When an O atom (bonded to 1 In, 1 Ga and 2 Zn; to 1 In, 1 Ga and 1 Zn without the defect; 3.87 Å from the defect) at an O vacancy holding two H (charge +2; as one H on metal and a hydroxyl; the missing O was bonded to 2 In, 1 Ga and 1 Zn; nearest metals Ga at 1.9 Å, Zn at 2.1 Å, In at 2.3 Å, In at 2.5 Å and Zn at 3.3 Å) in amorphous InGaZnO4 (cooled at 3 K/ps) is calculated with LAK on r2SCAN geometries (remark: such values missed their lab check; a learned potential made the glass; the sign means little, as η is near 1), the quadrupole coupling C_Q of ¹⁷O is 3.83 MHz.